First-principles data

Q: What does r2SCAN meta-GGA give for the (100) surface of Sc2IrIn in Fm-3m?
A: The surface energy per unit area is 0.9 J m-2.

Q: What does r2SCAN meta-GGA give for the (10-11) surface of V2SnC MAX phase in P63/mmc?
A: The surface energy per unit area is 1.7 J m-2.

Q: What does r2SCAN meta-GGA give for the (11-20) surface of Co3Al2Si in P-3m1?
A: The surface energy per unit area is 2.1 J m-2.

Task: estimate the r2SCAN meta-GGA result for the (010) surface plane of lanthanum gold oxide LaAuO3 in P21/c, No. 14.
Answer: surface energy per unit area 0.6 J m-2

Task: estimate the r2SCAN meta-GGA result for the (100) surface plane of lithium lanthanum niobium oxide Li2LaNb2O7 in I4/mmm, No. 139.
Answer: surface energy per unit area 1.1 J m-2

Q: What does r2SCAN meta-GGA give for the (210) surface plane of SiS2 (silicon disulfide) in Fd-3m, No. 227?
A: The surface energy per unit area is 0.4 J m-2.

Task: estimate the r2SCAN+rVV10 result for the (10-11) surface of Sc3N2S in P63/mmc.
Answer: surface energy per unit area 1.9 J m-2

Q: What does r2SCAN meta-GGA give for the (0001) surface plane of Na2SO3 (sodium sulfite) in P-3, No. 147?
A: The surface energy per unit area is 0.3 J m-2.

Q: What does r2SCAN meta-GGA give for the (011) surface plane of strontium calcium aluminum nitride SrCa2AlN3 in P21/c, No. 14?
A: The surface energy per unit area is 1.2 J m-2.

Q: What does r2SCAN meta-GGA give for the (10-12) surface plane of intermetallic MgZr5Ru6 in P-3m1, No. 164?
A: The surface energy per unit area is 2.5 J m-2.

Task: estimate the r2SCAN+rVV10 result for the (001) surface plane of InAsSe in Pnma, No. 62.
Answer: surface energy per unit area 0.5 J m-2

Task: estimate the r2SCAN+rVV10 result for the (011) surface plane of Ge2Se3 in P21/c, No. 14.
Answer: surface energy per unit area 0.3 J m-2

Q: What does r2SCAN+U+rVV10 give for the (10-10) surface plane of K2TiF6 (potassium hexafluorotitanate) in P-3m1, No. 164?
A: The surface energy per unit area is 0.3 J m-2.

Task: estimate the r2SCAN meta-GGA result for the (101) surface of NaPd2AuSi2 in Imma.
Answer: surface energy per unit area 0.9 J m-2

Task: estimate the r2SCAN meta-GGA result for the (100) surface plane of intermetallic Pt2MnAl in I4/mmm, No. 139.
Answer: surface energy per unit area 1.3 J m-2

Q: What does r2SCAN meta-GGA give for the (10-10) surface plane of intermetallic Lu6PtBi2 in P-62m, No. 189?
A: The surface energy per unit area is 0.9 J m-2.

Q: What does r2SCAN+rVV10 give for the (01-12) surface of Ag3SnTe3 in R-3?
A: The surface energy per unit area is 0.4 J m-2.

Task: estimate the r2SCAN+rVV10 result for the (10-11) surface of KBO2 in R-3c.
Answer: surface energy per unit area 0.5 J m-2

Q: What does r2SCAN meta-GGA give for the (110) surface of pyrochlore Y2Hf2O7 in Fd-3m?
A: The surface energy per unit area is 1.4 J m-2.

Task: estimate the r2SCAN+rVV10 result for the (11-3) surface plane of intermetallic Ta3Ni7 in C2/m, No. 12 (NSP calculation).
Answer: surface energy per unit area 2.7 J m-2

Q: What does r2SCAN meta-GGA give for the (100) surface plane of calcium aluminum nitride Ca3AlN3 in P21/c, No. 14?
A: The surface energy per unit area is 1.0 J m-2.

Q: What does r2SCAN meta-GGA give for the (001) surface plane of intermetallic ScHfSn in P4/nmm, No. 129?
A: The surface energy per unit area is 0.8 J m-2.

Task: estimate the r2SCAN+rVV10 result for the (100) surface plane of Cd2SbAs2I in C2/c, No. 15.
Answer: surface energy per unit area 0.5 J m-2

Q: What does r2SCAN meta-GGA give for the (001) surface plane of MgSbF5 in P21/c, No. 14?
A: The surface energy per unit area is 0.5 J m-2.

Task: estimate the r2SCAN meta-GGA result for the (0001) surface plane of Bi3Cu2Sb3O14 in R-3m, No. 166.
Answer: surface energy per unit area 1.0 J m-2

Task: estimate the r2SCAN meta-GGA result for the (11-21) surface plane of intermetallic NdPtIn in P-62m, No. 189.
Answer: surface energy per unit area 1.1 J m-2

Task: estimate the r2SCAN meta-GGA result for the (10-12) surface plane of intermetallic Ti5Sn3 in P63/mcm, No. 193.
Answer: surface energy per unit area 1.5 J m-2

Q: What does r2SCAN+rVV10 give for the (001) surface plane of Rb2S3 (rubidium trisulfide) in Cmc21, No. 36?
A: The surface energy per unit area is 0.3 J m-2.

Q: What does r2SCAN+rVV10 give for the (100) surface plane of CuIn5S8 thiospinel?
A: The surface energy per unit area is 0.5 J m-2.

Q: What does r2SCAN+rVV10 give for the (10-1) surface plane of Ag2ZnSiO4 in Pc, No. 7?
A: The surface energy per unit area is 1.0 J m-2.

Q: What does r2SCAN meta-GGA give for the (10-10) surface plane of intermetallic Y6CoBi2 in P-62m, No. 189 (NSP calculation)?
A: The surface energy per unit area is 0.8 J m-2.

Q: What does r2SCAN meta-GGA give for the (101) surface plane of intermetallic YZrGa3 in Cmcm, No. 63?
A: The surface energy per unit area is 1.4 J m-2.